First-principles data

substitutional I on one Al site 4.0 Å below the Al-terminated Al3Ta(110) surface; RPBE on rescaled rev-vdW-DF2 geometries (remark: the same calculation in rev-vdW-DF2 missed its lab check on pure metals); E_sub (I from HI(g) − ½H2(g), Al to Al(s)): 5.05 eV
a-InGaZnO4 cooled at a rate of 3 × 10¹² K/s, In atom (bonded to 5 O; to 4 O without the defect; 2.88 Å from the defect) at interstitial H (charge -1; as H on metal; nearest metals In at 1.8 Å, Ga at 2.7 Å, Zn at 2.9 Å, Ga at 2.9 Å and In at 2.9 Å); HSE06 on r2SCAN geometries (remark: such values missed their lab check, which had only other elements; a learned potential made the glass; usually not the lowest form at this charge; includes a lasting rearrangement of the glass); ¹¹⁵In NQCC (C_Q): -344 MHz
gaseous WCl2(NH2), name: amidodichlorotungsten; PBE0-D3(BJ)//ωB97X-D3(BJ) (remark: not checked against measurements); vertical IP: 7.98 eV; electron affinity at the fixed neutral geometry: 0.84 eV
hydroxylated alpha-Al2O3 (0001) surface with 15.3 bridging OH groups per square nanometre, reaction O-AlMe2* + O3 → O-AlMe(CH2-OOOH)* (oxidant's insertion; following O-H* + AlMe3 → O-AlMe2* + CH4; the grafted Al is bonded to one O and one OH of the surface), 1.37 nm² cell; rev-vdW-DF2//r2SCAN+rVV10 (remark: not checked against measurements; a higher saddle may lie on the way; an electron probably moves on adsorption; its electronic state is in doubt; one determinant describes ozone poorly; the surface has already gained unpaired spins); barrier height referenced to the adsorbed state: 0.97 eV; overall energy barrier (largest rise from any state to a later one): 1.05 eV